CaCoSi2 (Cmcm, no. 63) / PBEsol / formation energy: -0.59 eV/atom
BiSe (bismuth monoselenide) (P4/nmm, no. 129) / r²SCAN+rVV10 / formation energy: -0.15 eV/atom; vs lab value: BiSe (P-3m1): formation enthalpy -44 kJ/mol, or -0.228 eV/atom (298.15 K, solution calorimetry)